{"compound": "cubic BN", "system": "Mg substitutional on B (Mg(B)), charge +1, spin 1, about C3v symmetry, nucleus: B with 4 N at 1.56 to 1.57 Å, 2.77 Å from the atom with the most spin, mean of 3 alike", "method": "HSE06", "remark": "probably depends on the cell's size; in a test radical the isotropic part was over 25% off the all-electron value", "isotropic ¹¹B hyperfine coupling a [MHz]": -2.28, "axial ¹¹B hyperfine coupling b (A∥ = a + 2b) [MHz]": 0.24}